second transition state in the aqueous cleavage of the Ge-F bond of Ge(OH)3-F by water, 3 further explicit waters, in pure water, associative path; at this point: H transfer | ωB97M-V/SMD//B3LYP-D4 | Wiberg bond order between the central Ge and the leaving F: 0.48 | partial charge on the central Ge from IAO population analysis: 1.78 e | net atomic charge of the leaving F from IAO population analysis: -0.65 e